## I-AuBr
r2SCAN+rVV10 results
m*$_{DOS}$ (electrons): 0.20 m0
effective density of states in the conduction band at room temperature: 2.2e+18 cm⁻³
splitting between the lowest and second-lowest conduction bands: 0.17 eV
effective mass (holes): 0.69 m0
m*$_{DOS}$,h: 1.2 m0
effective DOS N$_v$ (T = 300 K): 3.4e+19 cm⁻³

## CsPuGeS$_3$ (P2$_1$/m, No. 11)
r2SCAN+rVV10 results
m*$_{DOS}$ (electrons): 1.4 m0
effective density of states in the conduction band at room temperature: 4.2e+19 cm⁻³
gap to the next-higher conduction band in the same spin channel: 0.26 eV
energy separation to the opposite-spin conduction band minimum: 0.05 eV
effective mass (holes): 14 m0
m*$_{DOS}$,h: 8.9 m0

## Ti2(PO4)2(SeO4) (Cc)
r²SCAN results
m*$_{DOS}$ (electrons): 7.6 m0
effective density of states in the conduction band at room temperature: 5.2e+20 cm⁻³
splitting between the lowest and second-lowest conduction bands: 0.00 eV
effective mass (holes): 5.6 m0
m*$_{DOS}$,h: 6.7 m0
effective DOS N$_v$ (T = 300 K): 4.4e+20 cm⁻³

## CaAl2Si2-type BaMg$_2$As$_2$ (P-3m1, No. 164)
r2SCAN+rVV10 results
m*$_{DOS}$ (electrons): 1.3 m0
effective density of states in the conduction band at room temperature: 3.6e+19 cm⁻³
splitting between the lowest and second-lowest conduction bands: 1.70 eV
effective mass (holes): 0.62 m0
m*$_{DOS}$,h: 1.4 m0
effective DOS N$_v$ (T = 300 K): 4.1e+19 cm⁻³

## cubic Rb$_2$KGaF$_6$
r²SCAN results
m*$_{DOS}$ (electrons): 0.51 m0
effective density of states in the conduction band at room temperature: 9.2e+18 cm⁻³
splitting between the lowest and second-lowest conduction bands: 2.75 eV
effective mass (holes): 10 m0
m*$_{DOS}$,h: 26 m0
effective DOS N$_v$ (T = 300 K): 3.4e+21 cm⁻³

## Ba$_2$Mg$_{12}$Ge$_7$ (P-3, No. 147)
r²SCAN results
m*$_{DOS}$ (electrons): 1.7 m0
effective density of states in the conduction band at room temperature: 5.3e+19 cm⁻³
splitting between the lowest and second-lowest conduction bands: 0.21 eV
effective mass (holes): 0.45 m0
m*$_{DOS}$,h: 0.56 m0
effective DOS N$_v$ (T = 300 K): 1.1e+19 cm⁻³

## SrTiO$_3$ (R-3, No. 148)
r²SCAN results
m*$_{DOS}$ (electrons): 16 m0
effective density of states in the conduction band at room temperature: 1.7e+21 cm⁻³
splitting between the lowest and second-lowest conduction bands: 0.06 eV
effective mass (holes): 4.4 m0
m*$_{DOS}$,h: 16 m0
effective DOS N$_v$ (T = 300 K): 1.7e+21 cm⁻³

## CdSeO4 (Pmn21)
r²SCAN results
m*$_{DOS}$ (electrons): 0.35 m0
effective density of states in the conduction band at room temperature: 5.3e+18 cm⁻³
splitting between the lowest and second-lowest conduction bands: 2.63 eV
effective mass (holes): 4.6 m0
m*$_{DOS}$,h: 7.6 m0
effective DOS N$_v$ (T = 300 K): 5.3e+20 cm⁻³

## YbAl2S4 (Cccm)
r²SCAN results
m*$_{DOS}$ (electrons): 0.91 m0
effective density of states in the conduction band at room temperature: 2.2e+19 cm⁻³
splitting between the lowest and second-lowest conduction bands: 0.25 eV
energy spacing of the two uppermost valence bands: 0.00 eV

## Rb$_2$Y$_2$PtO$_6$ (C2/m, No. 12)
r²SCAN results
m*$_{DOS}$ (electrons): 11 m0
effective density of states in the conduction band at room temperature: 8.7e+20 cm⁻³
splitting between the lowest and second-lowest conduction bands: 0.00 eV
effective mass (holes): 6.6 m0
m*$_{DOS}$,h: 9.9 m0
effective DOS N$_v$ (T = 300 K): 7.8e+20 cm⁻³

## ZnAl$_2$S$_4$ (I-4, No. 82)
r²SCAN results
m*$_{DOS}$ (electrons): 0.56 m0
effective density of states in the conduction band at room temperature: 1.1e+19 cm⁻³
splitting between the lowest and second-lowest conduction bands: 0.10 eV
effective mass (holes): 2.0 m0
m*$_{DOS}$,h: 4.0 m0
effective DOS N$_v$ (T = 300 K): 2e+20 cm⁻³

## ScHfV$_2$O$_6$ (P1, No. 1)
r2SCAN+U results
m*$_{DOS}$ (electrons): 28 m0
effective density of states in the conduction band at room temperature: 3.7e+21 cm⁻³
gap to the next-higher conduction band in the same spin channel: 1.00 eV
effective mass (holes): 12 m0
m*$_{DOS}$,h: 11 m0
effective DOS N$_v$ (T = 300 K): 8.9e+20 cm⁻³

## C$_9$H$_7$BrO$_2$ (P1, No. 1)
r2SCAN+rVV10 results
m*$_{DOS}$ (electrons): 4.9 m0
effective density of states in the conduction band at room temperature: 2.7e+20 cm⁻³
splitting between the lowest and second-lowest conduction bands: 0.61 eV
effective mass (holes): 9.9 m0
m*$_{DOS}$,h: 8.8 m0
effective DOS N$_v$ (T = 300 K): 6.5e+20 cm⁻³

## monoclinic Rb2TiI4Br2 (C2/m)
r2SCAN+rVV10 results
m*$_{DOS}$ (electrons): 5.5 m0
effective density of states in the conduction band at room temperature: 3.2e+20 cm⁻³
splitting between the lowest and second-lowest conduction bands: 0.07 eV
effective mass (holes): 1.4 m0
m*$_{DOS}$,h: 3.3 m0
effective DOS N$_v$ (T = 300 K): 1.5e+20 cm⁻³

## Tl$_3$PmY$_2$S$_6$ (C2/m, No. 12)
r2SCAN+rVV10 results
m*$_{DOS}$ (electrons): 3.6 m0
effective density of states in the conduction band at room temperature: 1.7e+20 cm⁻³
splitting between the lowest and second-lowest conduction bands: 0.00 eV
effective mass (holes): 0.36 m0
m*$_{DOS}$,h: 0.39 m0
effective DOS N$_v$ (T = 300 K): 6.2e+18 cm⁻³

## Fr$_2$MgTe$_2$ (Ibam, No. 72)
r2SCAN+rVV10 results
m*$_{DOS}$ (electrons): 0.22 m0
effective density of states in the conduction band at room temperature: 2.6e+18 cm⁻³
splitting between the lowest and second-lowest conduction bands: 1.04 eV
effective mass (holes): 1.4 m0
m*$_{DOS}$,h: 1.3 m0
effective DOS N$_v$ (T = 300 K): 3.7e+19 cm⁻³

## Cs$_2$K$_4$Be$_2$O$_5$ (C2/m, No. 12)
r²SCAN results
m*$_{DOS}$ (electrons): 0.43 m0
effective density of states in the conduction band at room temperature: 7.1e+18 cm⁻³
splitting between the lowest and second-lowest conduction bands: 1.34 eV
effective mass (holes): 24 m0
m*$_{DOS}$,h: 19 m0
effective DOS N$_v$ (T = 300 K): 2e+21 cm⁻³

## C8H7Br2NO (P21/c)
r2SCAN+rVV10 results
m*$_{DOS}$ (electrons): 12 m0
effective density of states in the conduction band at room temperature: 1.1e+21 cm⁻³
splitting between the lowest and second-lowest conduction bands: 0.00 eV
effective mass (holes): 2.5 m0
m*$_{DOS}$,h: 2.8 m0
effective DOS N$_v$ (T = 300 K): 1.2e+20 cm⁻³

## Ca$_4$NpN$_4$ (C2/m, No. 12)
r²SCAN results
m*$_{DOS}$ (electrons): 4.7 m0
effective density of states in the conduction band at room temperature: 2.6e+20 cm⁻³
gap to the next-higher conduction band in the same spin channel: 0.16 eV
effective mass (holes): 3.3 m0
m*$_{DOS}$,h: 4.6 m0
effective DOS N$_v$ (T = 300 K): 2.5e+20 cm⁻³

## NaErGeO$_4$ (Pnma, No. 62)
r²SCAN results
m*$_{DOS}$ (electrons): 0.43 m0
effective density of states in the conduction band at room temperature: 7.2e+18 cm⁻³
splitting between the lowest and second-lowest conduction bands: 1.21 eV
effective mass (holes): 3.4 m0
m*$_{DOS}$,h: 6.8 m0
effective DOS N$_v$ (T = 300 K): 4.4e+20 cm⁻³

## C15H19ClO3 (P-1)
r2SCAN+rVV10 results
m*$_{DOS}$ (electrons): 9.3 m0
effective density of states in the conduction band at room temperature: 7.1e+20 cm⁻³
splitting between the lowest and second-lowest conduction bands: 0.04 eV
m*$_{DOS}$,h: 15 m0
effective DOS N$_v$ (T = 300 K): 1.4e+21 cm⁻³
energy spacing of the two uppermost valence bands: 0.03 eV

## C$_{11}$H$_{12}$O$_6$ (P-1, No. 2)
r2SCAN+rVV10 results
m*$_{DOS}$ (electrons): 5.4 m0
effective density of states in the conduction band at room temperature: 3.2e+20 cm⁻³
splitting between the lowest and second-lowest conduction bands: 0.19 eV
effective mass (holes): 8.0 m0
m*$_{DOS}$,h: 6.0 m0
effective DOS N$_v$ (T = 300 K): 3.7e+20 cm⁻³

## VAs$_2$O$_7$ (P2$_1$, No. 4)
r2SCAN+U results
m*$_{DOS}$ (electrons): 11 m0
effective density of states in the conduction band at room temperature: 9.1e+20 cm⁻³
gap to the next-higher conduction band in the same spin channel: 0.00 eV
effective mass (holes): 40 m0
m*$_{DOS}$,h: 15 m0
effective DOS N$_v$ (T = 300 K): 1.5e+21 cm⁻³

## RbNbO$_3$ (P4mm, No. 99)
r²SCAN results
m*$_{DOS}$ (electrons): 1.8 m0
effective density of states in the conduction band at room temperature: 6e+19 cm⁻³
splitting between the lowest and second-lowest conduction bands: 2.42 eV
effective mass (holes): 1.6 m0
m*$_{DOS}$,h: 4.1 m0
effective DOS N$_v$ (T = 300 K): 2.1e+20 cm⁻³

## Rb$_2$TlMg$_2$Br$_7$ (I4/mmm, No. 139)
r2SCAN+rVV10 results
m*$_{DOS}$ (electrons): 0.59 m0
effective density of states in the conduction band at room temperature: 1.1e+19 cm⁻³
splitting between the lowest and second-lowest conduction bands: 0.17 eV
effective mass (holes): 3.9 m0
m*$_{DOS}$,h: 11 m0
effective DOS N$_v$ (T = 300 K): 9.1e+20 cm⁻³

## RbCr$_5$S$_8$ (C2/m, No. 12)
r²SCAN results
m*$_{DOS}$ (electrons): 2.6 m0
effective density of states in the conduction band at room temperature: 1e+20 cm⁻³
gap to the next-higher conduction band in the same spin channel: 0.09 eV
effective mass (holes): 1.7 m0
m*$_{DOS}$,h: 3.8 m0
effective DOS N$_v$ (T = 300 K): 1.9e+20 cm⁻³

## RbAgSe (P-6m2, No. 187)
r2SCAN+rVV10 results
m*$_{DOS}$ (electrons): 0.13 m0
effective density of states in the conduction band at room temperature: 1.1e+18 cm⁻³
splitting between the lowest and second-lowest conduction bands: 2.79 eV
effective mass (holes): 0.46 m0
m*$_{DOS}$,h: 1.3 m0
effective DOS N$_v$ (T = 300 K): 3.7e+19 cm⁻³

## K$_3$La$_3$ZrSe$_8$ (R-3m, No. 166)
r2SCAN+rVV10 results
m*$_{DOS}$ (electrons): 0.88 m0
effective density of states in the conduction band at room temperature: 2.1e+19 cm⁻³
splitting between the lowest and second-lowest conduction bands: 0.23 eV
effective mass (holes): 1.1 m0
m*$_{DOS}$,h: 2.2 m0
effective DOS N$_v$ (T = 300 K): 8.2e+19 cm⁻³

## C$_{10}$H$_6$N$_4$O$_4$S$_2$ (P2$_1$/c, No. 14)
r2SCAN+rVV10 results
m*$_{DOS}$ (electrons): 2.6 m0
effective density of states in the conduction band at room temperature: 1.1e+20 cm⁻³
splitting between the lowest and second-lowest conduction bands: 0.00 eV
effective mass (holes): 1.9 m0
m*$_{DOS}$,h: 3.3 m0
effective DOS N$_v$ (T = 300 K): 1.5e+20 cm⁻³

## Cs$_6$CdCl$_8$ (Fm-3m, No. 225)
r2SCAN+rVV10 results
m*$_{DOS}$ (electrons): 0.55 m0
effective density of states in the conduction band at room temperature: 1e+19 cm⁻³
splitting between the lowest and second-lowest conduction bands: 1.53 eV
effective mass (holes): 38 m0
m*$_{DOS}$,h: 29 m0
effective DOS N$_v$ (T = 300 K): 3.8e+21 cm⁻³

## Ni$_2$Ti$_3$V(PO$_4$)$_6$ (P1, No. 1)
r2SCAN+U results
m*$_{DOS}$ (electrons): 10 m0
effective density of states in the conduction band at room temperature: 8.2e+20 cm⁻³
gap to the next-higher conduction band in the same spin channel: 0.06 eV
energy separation to the opposite-spin conduction band minimum: 0.02 eV
m*$_{DOS}$,h: 13 m0
effective DOS N$_v$ (T = 300 K): 1.1e+21 cm⁻³

## YbMgCdP$_2$ (P3m1, No. 156)
r²SCAN results
m*$_{DOS}$ (electrons): 1.2 m0
effective density of states in the conduction band at room temperature: 3.1e+19 cm⁻³
splitting between the lowest and second-lowest conduction bands: 1.21 eV
effective mass (holes): 3.8 m0
m*$_{DOS}$,h: 5.5 m0
effective DOS N$_v$ (T = 300 K): 3.2e+20 cm⁻³